Calculated properties

According to r2SCAN, PdZrMoSe6 (Cm) has a density of states within about 0.4 eV of the Fermi level of 0.258 states/eV per atom. At the PBEsol level, orthorhombic Cr$_{2}$TiHf$_{2}$N$_{5}$ (Imm2) shows a density of states within about 0.4 eV of the Fermi level of 0.366 states/eV per atom, a spin polarisation near the Fermi level of -21.28 % and a largest spin moment on one atom of 2.065 μB. According to SG4, Sb substituting for Sn (site 1 of 3) in La2Pd3ZnSn4 (C222) (1 in 12) has a density of states within about 0.4 eV of the Fermi level of 0.445 states/eV per atom. According to r2SCAN, a neutral Ni-site vacancy (V$_{\mathrm{Ni}}$) in trigonal Ni$_{2}$Cu$_{7}$ (P$\bar{3}$1m) (27-atom simulation cell) has a density of states within about 0.4 eV of the Fermi level of 0.517 states/eV per atom. According to HSE06, a neutral N interstitial (N$_{\mathrm{i}}$) in tetragonal Ti$_{5}$Ru$_{4}$Cu (P4/m) (30-atom simulation cell) has a density of states within about 0.4 eV of the Fermi level of 0.383 states/eV per atom. At the PBEsol level, substitutional Al on the Mg site (Al$_{\mathrm{Mg}}$) in tetragonal MgNi$_{4}$P$_{2}$ (P4$_{2}$/mnm) (1/4 substitution) shows a density of states within about 0.4 eV of the Fermi level of 0.519 states/eV per atom. According to PBEsol, Re substituting for Ge in β-MoGe2 (I4/mmm) (1 in 18) has a density of states within about 0.4 eV of the Fermi level of 0.406 states/eV per atom. At the PBEsol level, a neutral H interstitial (H$_{\mathrm{i}}$) in cubic MgScRh$_{4}$ (F$\bar{4}$3m) (24-atom simulation cell) shows a density of states within about 0.4 eV of the Fermi level of 0.758 states/eV per atom. At the LDA level, tetragonal Pd$_{6}$AgSb (P4/mmm) shows a density of states within about 0.4 eV of the Fermi level of 0.783 states/eV per atom. At the r2SCAN level, substitutional Mg on the Ag site (Mg$_{\mathrm{Ag}}$) (site 3 of 3) in tetragonal ZrAg$_{5}$ (P4/mmm) (1/20 substitution) shows a density of states within about 0.4 eV of the Fermi level of 0.493 states/eV per atom. At the r2SCAN+SOC level, substitutional Mo on the vanadium site (Mo$_{\mathrm{V}}$) (next to 4 Al and 8 V) in monoclinic V$_{5}$Al$_{3}$ (C2/m) (1/20 substitution) shows a density of states within about 0.4 eV of the Fermi level of 0.777 states/eV per atom. According to HSE06, a neutral Pd-on-Te antisite (Pd$_{\mathrm{Te}}$) (site 3 of 3) in monoclinic PdTa$_{2}$Te$_{6}$ (C2/m) (27-atom simulation cell) has a density of states within about 0.4 eV of the Fermi level of 0.276 states/eV per atom. At the PBEsol level, substitutional Pt on the Au site (Pt$_{\mathrm{Au}}$) in orthorhombic YRhAuAg (Pmmm) (1/8 substitution) (remark: doubtful) shows a density of states within about 0.4 eV of the Fermi level of 0.133 states/eV per atom. According to r2SCAN, rhombohedral ZrCoSiGe (R3m) has a density of states within about 0.4 eV of the Fermi level of 0.530 states/eV per atom. At the PBEsol level, substitutional As on the O site (As$_{\mathrm{O}}$) (next to 4 Cu) in orthorhombic Ag$_{2}$Cu$_{2}$O$_{3}$ (Fddd) (1/12 substitution) shows a density of states within about 0.4 eV of the Fermi level of 0.311 states/eV per atom, a net spin moment of the cell of 0.000 μB and a largest spin moment on one atom of 0.000 μB. At the r2SCAN level, monoclinic Sr$_{4}$Ni$_{4}$Sn$_{7}$Si (Cm) shows a density of states within about 0.4 eV of the Fermi level of 0.470 states/eV per atom, a shear modulus (Hill average) of 35.18 GPa, a Young's modulus (Hill average) of 89.70 GPa, a highest zone-centre vibration of the computed cell of 332.7 cm⁻¹, an energy of mixing from SrNiSi2 and SrNiSn2 in the Cmcm structure of 16.65 meV/atom and a Poisson's ratio (Hill average) of 0.275. At the r2SCAN+SOC level, substitutional As on the Ge site (As$_{\mathrm{Ge}}$) in tetragonal TaNb$_{2}$Ge$_{2}$ (P4/mbm) (1/12 substitution) shows a density of states within about 0.4 eV of the Fermi level of 0.523 states/eV per atom. According to OFR2, monoclinic Zr$_{2}$Ti$_{2}$TeSe$_{4}$S$_{3}$ (Pm) has a density of states within about 0.4 eV of the Fermi level of 0.264 states/eV per atom. According to r2SCAN+rVV10, triclinic Sr$_{3}$LaTa$_{2}$Fe$_{2}$O$_{12}$ (P1) has a density of states within about 0.4 eV of the Fermi level of 0.159 states/eV per atom, a spin polarisation near the Fermi level of -100 % and a largest spin moment on one atom of 3.843 μB. According to GAM, corundum-type V$_{2}$O$_{3}$ (R$\bar{3}$c) has a density of states within about 0.4 eV of the Fermi level of 0.714 states/eV per atom, a spin polarisation near the Fermi level of 99.28 % and a largest spin moment on one atom of 1.981 μB. In the lab, it shows an ordered moment of 1.2 μB (for V). According to TASK, a neutral native W interstitial (W$_{\mathrm{i}}$) in hexagonal HfWRuC (P$\bar{6}$m2) (32-atom simulation cell) has a density of states within about 0.4 eV of the Fermi level of 0.483 states/eV per atom. According to r2SCAN, Si substituting for Co in Ta2Co (I4/mcm) (1 in 8) has a density of states within about 0.4 eV of the Fermi level of 0.878 states/eV per atom. According to r2SCAN, substitutional Fe on the Co site (Fe$_{\mathrm{Co}}$) in orthorhombic Hf$_{2}$CoGe$_{2}$ (Cmmm) (1/6 substitution) has a density of states within about 0.4 eV of the Fermi level of 0.342 states/eV per atom, a spin polarisation near the Fermi level of -5.02 %, a net spin moment of the cell of 10.25 μB and a largest spin moment on one atom of 2.344 μB. At the BEEF-vdW level, substitutional Ga on the Zn site (Ga$_{\mathrm{Zn}}$) (site 1 of 2) in hexagonal Cu$_{13}$Zn$_{3}$ (P$\bar{6}$m2) (1/9 substitution) shows a density of states within about 0.4 eV of the Fermi level of 0.282 states/eV per atom. At the r2SCAN+rVV10 level, rhombohedral MgAu$_{4}$Zn$_{2}$Al (R$\bar{3}$m) shows a density of states within about 0.4 eV of the Fermi level of 0.242 states/eV per atom. At the TM level, trigonal Sc$_{2}$C (P$\bar{3}$m1) shows a density of states within about 0.4 eV of the Fermi level of 0.797 states/eV per atom. At the MS-B86bl level, monoclinic Ta$_{2}$Nb$_{4}$CN$_{5}$ (C2/m) shows a density of states within about 0.4 eV of the Fermi level of 0.278 states/eV per atom. According to optB88-vdW, a neutral native Sn interstitial (Sn$_{\mathrm{i}}$) in tetragonal Ba$_{2}$Mg$_{4}$Sn$_{3}$Sb (P$\bar{4}$m2) (40-atom simulation cell) (remark: doubtful) has a density of states within about 0.4 eV of the Fermi level of 0.238 states/eV per atom. According to N12, substitutional Zn on the Pt site (Zn$_{\mathrm{Pt}}$) in L12 Pt$_{3}$Sn (1/24 substitution) has a density of states within about 0.4 eV of the Fermi level of 0.314 states/eV per atom. According to r2SCAN+SOC, a neutral Ti-site vacancy (V$_{\mathrm{Ti}}$) (3-fold site) in rhombohedral Ti$_{3}$Ta$_{2}$Al$_{2}$C$_{3}$ (R$\bar{3}$m) (40-atom simulation cell) has a density of states within about 0.4 eV of the Fermi level of 0.385 states/eV per atom. At the PBEsol level, substitutional Cr on the vanadium site (Cr$_{\mathrm{V}}$) (6-fold site) in monoclinic HfNbV$_{2}$O$_{8}$ (Cm) (1/6 substitution) shows a density of states within about 0.4 eV of the Fermi level of 0.205 states/eV per atom, a spin polarisation near the Fermi level of 92.83 %, a net spin moment of the cell of 10 μB and a largest spin moment on one atom of 2.330 μB. According to rev-vdW-DF2, Y substituting for Hf in Hf2Cr3Si (P63/mmc) (25% Y) has a density of states within about 0.4 eV of the Fermi level of 1.027 states/eV per atom.